First-principles data

tetragonal rutile SnO2, Cu interstitial, q = +2, S = 1/2, no electron-phonon scattering, defect density 1e20 cm⁻³, orientational average by HSE06 (partly with r2SCAN force constants) + T-matrix and Boltzmann transport (remark: the same calculation in r2SCAN missed its lab check on dopants that give free carriers; the defect's scattering is probably a little low; leaves out scattering by the defect's spin or reorientation) -> lattice thermal conductivity at 200 K 41.9 W/(m K), lattice thermal conductivity at 400 K 23.3 W/(m K), lattice thermal conductivity at 600 K 16.3 W/(m K)
ZnO (zinc oxide), B substitutional on O, orientationally averaged, 1×10²⁰ cm⁻³ defects in the +3 charge state, B displaced on relaxation into an interstitial–vacancy-like pair, without phonon–carrier scattering by PBEsol (partly with r2SCAN force constants) + T-matrix and Boltzmann transport (remark: the same calculation in r2SCAN missed its lab check on dopants that give free carriers; the defect's scattering is probably a little low; from a small supercell, whose images affect the defect strongly; the force constants are rough) -> lattice thermal conductivity at 200 K 24.4 W/(m K), lattice thermal conductivity at 400 K 14.8 W/(m K), lattice thermal conductivity at 600 K 10.7 W/(m K)